Computed values

| formula | space group | method | remark | formation energy from the elements [eV atom⁻¹] |
|---|---|---|---|---|
| Bi4Sb2Te9 | No. 12 | PBE+D3(BJ) | - | -0.2 |
| Pt3Ni5Ge2Si2 | No. 156 | DFT (PBE) | doubtful: it includes the strain energy of another functional's geometry | -0.4 |